Simulation summary

* Si32P4O74 supercell representing PSG with Si/P = 8, reaction P-O + HBr → P-Br + H-O of one molecule with one P-O bond, for one 1.6 Å P–O bond chosen for its low-energy transition state, attacked P coordinated by 4 O, leaving O by 2 P, P–O–P angle 133°: PBE0-D3(BJ) on r2SCAN+rVV10 geometries (remark: the glass is a bond-switching model) calculated zone-center band gap of the bare supercell before adding the molecule 7.79 eV, calculated cell bandgap at the Γ point with the molecule adjacent, prior to reaction 6.32 eV, calculated product-state energy gap of the cell at the Gamma point 7.18 eV
* a-Ga2O3, reaction Ga-O + HBr → Ga-Br + H-O of one molecule with one Ga-O bond, breaking one 1.96 Å bond, chosen for its low saddle-point energy, between an attacked Ga with 5 O ligands and a leaving O linking 3 Ga at 95° and 106° to the bond: PBE0-D3(BJ) on r2SCAN+rVV10 geometries (remark: a learned potential made the glass; the molecule falls apart with no barrier) calculated product-state energy gap of the cell at the Gamma point 4.01 eV
* a-SiC:H (42 at.% H, Si40C44H60), reaction Si-Si + HBr → Si-Br + H-Si of one molecule with one Si-Si bond, single representative site, bond length 2.31 Å, nearest neighbors 1 H, 2 C and 1 Si for the attacked Si and 2 C and 2 Si for the leaving Si, whose other bonds lie at 103°, 113° and 114° to the breaking bond: PBE0-D3(BJ) on r2SCAN+rVV10 geometries (remark: the glass is a bond-switching model) calculated zone-center band gap of the bare supercell before adding the molecule 4.35 eV, calculated cell bandgap at the Γ point with the molecule adjacent, prior to reaction 4.30 eV, calculated product-state energy gap of the cell at the Gamma point 4.35 eV
* a-SiO_x with x = 1.75 (simulation cell: Si40O70), reaction Si-O + H2 → Si-H + H-O of one molecule with one Si-O bond, for one representative 1.61 Å Si–O bond, attacked Si coordinated by 4 O, leaving O by 2 Si, Si–O–Si angle 123°: PBE0-D3(BJ) on r2SCAN+rVV10 geometries (remark: the glass is a bond-switching model) calculated zone-center band gap of the bare supercell before adding the molecule 6.37 eV, calculated cell bandgap at the Γ point with the molecule adjacent, prior to reaction 6.37 eV, calculated product-state energy gap of the cell at the Gamma point 6.43 eV
* a-GeSe, reaction Ge-Ge + H2 → Ge-H + H-Ge of one molecule with one Ge-Ge bond, at one 2.7 Å bond selected for low transition-state energy, attacked Ge coordinated by 3 Se and 1 Ge, leaving Ge by 2 Se and 2 Ge, its other bonds at 101°, 113° and 127° to the breaking bond: PBE0-D3(BJ) on r2SCAN+rVV10 geometries (remark: a learned potential made the glass) calculated zone-center band gap of the bare supercell before adding the molecule 1.92 eV, calculated cell bandgap at the Γ point with the molecule adjacent, prior to reaction 1.83 eV, calculated Γ-point band gap of the cell at the transition state 1.81 eV, calculated product-state energy gap of the cell at the Gamma point 1.86 eV
* a-Ta2O5, reaction Ta-O + H2S → Ta-SH + H-O of one molecule with one Ta-O bond, for one representative 1.9 Å Ta–O bond, attacked Ta coordinated by 6 O, leaving O by 2 Ta, Ta–O–Ta angle 141°: PBE0-D3(BJ) on r2SCAN+rVV10 geometries (remark: a learned potential made the glass) calculated zone-center band gap of the bare supercell before adding the molecule 5.52 eV, calculated cell bandgap at the Γ point with the molecule adjacent, prior to reaction 5.26 eV
* a-GeSe2, reaction Ge-Se + H2S → Ge-SH + H-Se of one molecule with one Ge-Se bond, for one representative 2.39 Å Ge–Se bond, attacked Ge coordinated by 4 Se, leaving Se by 2 Ge, Ge–Se–Ge angle 80°: PBE0-D3(BJ) on r2SCAN+rVV10 geometries (remark: a learned potential made the glass) calculated zone-center band gap of the bare supercell before adding the molecule 2.39 eV, calculated cell bandgap at the Γ point with the molecule adjacent, prior to reaction 2.38 eV, calculated Γ-point band gap of the cell at the transition state 2.35 eV, calculated product-state energy gap of the cell at the Gamma point 2.31 eV
* a-ZnSnO3, reaction Zn-O + H2O → Zn-OH + H-O of one molecule with one Zn-O bond, attack at Zn in 5-fold O coordination, breaking a typical 2.06 Å bond to O, which has 2 Sn and 2 Zn nearest neighbors and bond angles of 104°, 109° and 110° with that bond: PBE0-D3(BJ) on r2SCAN+rVV10 geometries (remark: a learned potential made the glass) calculated zone-center band gap of the bare supercell before adding the molecule 3.16 eV, calculated cell bandgap at the Γ point with the molecule adjacent, prior to reaction 2.82 eV, calculated product-state energy gap of the cell at the Gamma point 2.88 eV